DFT results

## Ge2 Ni1 Pd2 V1 [P-4m2], (001) face, thickness t = 13.3 Å
DFT-HSE06 results
net moment: 0.5 μB per atom

## CoNi2Cu3 [Pm]
DFT-r2SCAN results
net moment: 0.5 μB per atom

## Co5 Si3 [Cmmm]
DFT (LDA) results
net moment: 0.0 μB per atom

## Gd1 K1 O3 Pd1 [C2/m], (100) face, thickness t = 6.3 Å
DFT-PBEsol results
net moment: 1.2 μB per atom

## VFe2Ni3 [P4/mmm]
DFT-PBEsol results
net moment: 1.0 μB per atom

## Co7 Cu1 [Imm2]
DFT-r2SCAN results
net moment: 1.6 μB per atom

## Co2 La1 [P6/mmm], (11-20) face, thickness t = 5.8 Å
DFT-r2SCAN results
net moment: 0.9 μB per atom

## Br4 Cl2 Ir1 K2 [C2/m], (110) face, thickness t = 11.5 Å
DFT-r2SCAN results
net moment: 0.1 μB per atom

## Co2 Ir1 [P-6m2]
DFT-PBEsol results
remark: not the ground state
net moment: 1.1 μB per atom

## Au1 Fe2 Pd3 [P4/mmm], (110) face, thickness t = 7.7 Å
DFT-HSE06 results
net moment: 1.3 μB per atom

## FeCo4Ni8 [C2/m], (110) surface, 9.5 Å film
HISS results
remark: doubtful: the cells may be in different spin or electronic states, so their differences needn't come from the stated change
net moment: 1.4 μB per atom

## Al1 Mn1 Pt1 Rh1 [F-43m], (110) face, thickness t = 4.3 Å
WC results
net moment: 1.1 μB per atom

## Cd1 Cr1 I1 O6 [P312], (11-20) face, thickness t = 10.2 Å
DFT-PBEsol results
remark: not the ground state
net moment: 0.2 μB per atom

## Co1 Cu1 Ni1 Ti1 [P4mm], (110) face, thickness t = 4.2 Å
DFT-r2SCAN results
remark: doubtful
net moment: 0.2 μB per atom

## MnGe [P6/mmm], (10-11) surface, 10.8 Å film
DFT-HSE06 results
net moment: 1.7 μB per atom

## 1T-VS2 [P-3m1]
LDA+SOC results
net moment: 0.0 μB per atom

## Pt2Ni [I41/amd]
DFT-r2SCAN results
net moment: 0.5 μB per atom

## Co1 Pd1 Pt2 [R-3m], (11-20) face, thickness t = 5.4 Å
DFT-r2SCAN results
net moment: 0.9 μB per atom

## Co7 Rh3 [Amm2]
DFT-PBEsol results
net moment: 1.3 μB per atom

## D019 MoCo3
WC results
net moment: 0.2 μB per atom

## TiVO4 [Pmc21]
LDA+U results
net moment: 0.2 μB per atom

## Ag6 Au2 Mn1 [C2/m], (100) face, thickness t = 11.7 Å
DFT (LDA) results
net moment: 0.5 μB per atom

## Fe8 Mn1 [I4/mmm], (110) face, thickness t = 11.8 Å
SOGGA results
net moment: 2.1 μB per atom

## In2 Ti3 [R-3m], (10-11) face, thickness t = 7.8 Å
DFT-r2SCAN results
net moment: 0.6 μB per atom